Computed values

## polar orthorhombic (Pca21) Hf0.5Zr0.5O2 with Y on 6.25% of the cation sites and compensating vacancies on 1.56% of the O sites, clamped to the polar phase's (111) plane at +2% biaxial strain, in its own lowest orientation, one quasi-random Hf15Zr15Y2O63 cell
r2SCAN+rVV10 results
effective coordination number of Y: 6.4
mean bond length of Y: 2.274 Å
effective coordination number of Hf: 6.6
mean bond length of Hf: 2.141 Å
effective coordination number of Zr: 6.5
mean bond length of Zr: 2.149 Å

## monoclinic (P21/c) HfO2 with Y on 6.25% of the cation sites and Ta on 6.25% of the cation sites, stress-free, one quasi-random Hf28Y2Ta2O64 cell
r2SCAN+rVV10 results
effective coordination number of Y: 6.7
mean bond length of Y: 2.245 Å
effective coordination number of Hf: 6.7
mean bond length of Hf: 2.127 Å
effective coordination number of Ta: 6.6
mean bond length of Ta: 2.044 Å

## ZrO2:(Y,V) in the polar Pca2₁ phase, on 9.38% and 9.38% of cation sites respectively, zero stress, one Zr26Y3V3O64 special quasirandom structure (SQS)
r2SCAN+rVV10 results
remark: the polar phase is strongly distorted
effective coordination number of Y: 6.7
mean bond length of Y: 2.270 Å
effective coordination number of Zr: 6.2
mean bond length of Zr: 2.127 Å
effective coordination number of V: 4.6
mean bond length of V: 1.826 Å

## yttrium-doped tetragonal HfO2 (space group P42/nmc) with Y on 6.25% of its cation sites and compensating vacancies on 1.56% of its O sites, coherent with the (111) plane of the polar phase at -2% biaxial strain, in its own most stable orientation, one SQS supercell (Hf30Y2O63)
r2SCAN+rVV10 results
remark: the tetragonal cell is distorted, and is tetragonal only on average
effective coordination number of Y: 7.6
mean bond length of Y: 2.313 Å
effective coordination number of Hf: 6.5
mean bond length of Hf: 2.125 Å
effective coordination number of O: 3.3
mean bond length of O: 2.135 Å